First-principles data

Calculations on the neutral Va_Nb defect (site 2 of 4) in VNb₄C₂N₃ (space group Amm2) (periodic cell with 50 atoms) with PBEsol yield a density of electronic states g(E) within roughly 0.4 eV on either side of the Fermi level of 0.516 states/eV per atom.

With PBEsol, we obtain for the Ni_Pt defect in L10 PtCo (space group P4/mmm) (1-in-16 replacement) a density of electronic states g(E) within roughly 0.4 eV on either side of the Fermi level of 1.173 states/eV per atom, a spin polarisation near the Fermi level of -54.83 %, a total magnetic moment per cell of 36.17 μB and a maximum atom-resolved spin moment of 1.875 μB.

Calculations on Ti substituting for Zr in HfZrAsP (space group P63mc) (1 in 8) with r2SCAN+SOC yield a density of electronic states g(E) within roughly 0.4 eV on either side of the Fermi level of 0.277 states/eV per atom.

Calculations on Rb4PtAs2 (space group R-3m) with r²SCAN yield a density of electronic states g(E) within roughly 0.4 eV on either side of the Fermi level of 0.695 states/eV per atom.

Calculations on delafossite CoPtO₂ with vdW-DF3-opt1 yield a density of electronic states g(E) within roughly 0.4 eV on either side of the Fermi level of 0.238 states/eV per atom.

Calculations on Au₃La₂ (space group I4/mmm) with r²SCAN yield a density of electronic states g(E) within roughly 0.4 eV on either side of the Fermi level of 0.593 states/eV per atom.

With HSE06, we obtain for the N_O defect in Sc₆Y₂O (space group Fm-3m) (1-in-4 replacement) a density of electronic states g(E) within roughly 0.4 eV on either side of the Fermi level of 1.201 states/eV per atom.

Calculations on Ru substituting for Co in Co3Si (space group P63/mmc) (1 in 18) with r2SCAN+rVV10 yield a density of electronic states g(E) within roughly 0.4 eV on either side of the Fermi level of 1.061 states/eV per atom.

With LDA, we obtain for the Ir_Os defect in OsRb₂CsO₄ (space group I-4m2) (1-in-4 replacement) (remark: doubtful: the run may have ended in a false, metastable or unconverged electronic or spin state) a density of electronic states g(E) within roughly 0.4 eV on either side of the Fermi level of 0.651 states/eV per atom, a spin polarisation near the Fermi level of 23.11 %, a total magnetic moment per cell of 2.58 μB and a maximum atom-resolved spin moment of 0.465 μB.

With LDA, we obtain for the O_N defect (site 2 of 2) in zeta-Ti₄N₃ (1-in-12 replacement) (remark: doubtful: the average over energy may be far from the value at the Fermi level itself, and can even change the other way) a density of electronic states g(E) within roughly 0.4 eV on either side of the Fermi level of 0.493 states/eV per atom.

Calculations on the As_Cr defect in Ir₃Cr (space group Pm-3m) (1-in-8 replacement) with HSE06 yield a density of electronic states g(E) within roughly 0.4 eV on either side of the Fermi level of 0.524 states/eV per atom, a spin polarisation near the Fermi level of 37.86 %, a total magnetic moment per cell of 10.29 μB and a maximum atom-resolved spin moment of 3.027 μB.

Calculations on the neutral Taᵢ defect in ordered Ta₀.₅Nb₀.₅C (space group P31m) (periodic cell with 36 atoms) with r²SCAN yield a density of electronic states g(E) within roughly 0.4 eV on either side of the Fermi level of 0.449 states/eV per atom.

Calculations on Mn₂La₂BaO₇ (space group I4/mmm) with r²SCAN yield a density of electronic states g(E) within roughly 0.4 eV on either side of the Fermi level of 0.087 states/eV per atom, a spin polarisation near the Fermi level of 99.86 % and a maximum atom-resolved spin moment of 3.552 μB.

Calculations on the neutral Rh_Sn defect (7-fold site) in Sn₇Rh₃ (space group Im-3m) (periodic cell with 40 atoms) with LDA yield a density of electronic states g(E) within roughly 0.4 eV on either side of the Fermi level of 0.405 states/eV per atom.

With SG4, we obtain for the Pt_Ni defect in Ni₃W (space group Pm-3n) (x_Pt = 16.7%) a density of electronic states g(E) within roughly 0.4 eV on either side of the Fermi level of 0.403 states/eV per atom.

With SG4, we obtain for the neutral Fᵢ defect in Ge₁₅C (space group P1) (periodic cell with 32 atoms) a density of electronic states g(E) within roughly 0.4 eV on either side of the Fermi level of 0.148 states/eV per atom.

With GAM, we obtain for ordered Mg₀.₇₅Zn₀.₂₅La (space group P4/mmm) a density of electronic states g(E) within roughly 0.4 eV on either side of the Fermi level of 1.292 states/eV per atom.

Calculations on VZnScO₄ (space group Imma) with PBEsol yield a density of electronic states g(E) within roughly 0.4 eV on either side of the Fermi level of 0.346 states/eV per atom, a spin polarisation near the Fermi level of 92.89 % and a maximum atom-resolved spin moment of 1.526 μB.

With HSE06, we obtain for the Sn_Al defect in Al₃AgTi₂ (space group R-3m) (1-in-12 replacement) a density of electronic states g(E) within roughly 0.4 eV on either side of the Fermi level of 0.354 states/eV per atom, a spin polarisation near the Fermi level of -33.64 %, a total magnetic moment per cell of 6.572 μB and a maximum atom-resolved spin moment of 1.089 μB.

With N12-SX, we obtain for Cl substituting for S in Y2SiS (space group I41/amd) (25% Cl) a density of electronic states g(E) within roughly 0.4 eV on either side of the Fermi level of 0.141 states/eV per atom.

With rev-vdW-DF2, we obtain for the neutral Snᵢ defect in Sn₂Ge₂SSe₇ (space group P3m1) (periodic cell with 36 atoms) a density of electronic states g(E) within roughly 0.4 eV on either side of the Fermi level of 0.338 states/eV per atom.

Calculations on the neutral v_Ni defect in NiTaGe (space group P-62m) (periodic cell with 27 atoms) with PBEsol yield a density of electronic states g(E) within roughly 0.4 eV on either side of the Fermi level of 0.625 states/eV per atom.

Calculations on In substituting for Si (next to 4 Ge, 5 Si, 3 Ta and 2 Ti) in Ti2Ta2Ge3Si5 (space group C2) (1 in 10) with PBEsol yield a density of electronic states g(E) within roughly 0.4 eV on either side of the Fermi level of 0.294 states/eV per atom.

Calculations on the Ca_Y defect in Pd₇Y (space group Fm-3m) (1-in-4 replacement) with r2SCAN+SOC yield a density of electronic states g(E) within roughly 0.4 eV on either side of the Fermi level of 1.042 states/eV per atom.

Calculations on the Cd_Ag defect (site 3 of 7) in Al₃Ag₇ (space group Pm) (1-in-28 replacement) with HSE06 yield a density of electronic states g(E) within roughly 0.4 eV on either side of the Fermi level of 0.210 states/eV per atom.

With PBEsol, we obtain for the S_Te defect in bismuth oxytelluride (space group I4/mmm) (1-in-5 replacement) a density of electronic states g(E) within roughly 0.4 eV on either side of the Fermi level of 0.064 states/eV per atom.

With PBEsol, we obtain for Rh₃Mn₃LaP₄ (space group P-6m2) a density of electronic states g(E) within roughly 0.4 eV on either side of the Fermi level of 0.658 states/eV per atom, a spin polarisation near the Fermi level of -15.96 % and a maximum atom-resolved spin moment of 0.956 μB.

Calculations on the neutral Mg_Ru defect in Ru₂Y₄Mg₃ (space group P2/m) (periodic cell with 36 atoms) with PBEsol yield a density of electronic states g(E) within roughly 0.4 eV on either side of the Fermi level of 0.843 states/eV per atom.

With r²SCAN, we obtain for In substituting for Pd in Hf3Pd3Zn2 (space group P63/mcm) (1 in 12) a density of electronic states g(E) within roughly 0.4 eV on either side of the Fermi level of 0.539 states/eV per atom.

Calculations on Al substituting for Pt (next to 9 Cu and 3 Pt) in PtCu (space group Pmc21) (1 in 12) with HSE12 yield a density of electronic states g(E) within roughly 0.4 eV on either side of the Fermi level of 0.311 states/eV per atom.

With optB88-vdW, we obtain for the S_P defect in RhCaP (space group P2₁3) (1-in-8 replacement) a density of electronic states g(E) within roughly 0.4 eV on either side of the Fermi level of 0.329 states/eV per atom.

With r²SCAN, we obtain for the As_Si defect (9-fold site) in pentaniobium trisilicide (space group Fmmm) (1-in-12 replacement) a density of electronic states g(E) within roughly 0.4 eV on either side of the Fermi level of 0.426 states/eV per atom.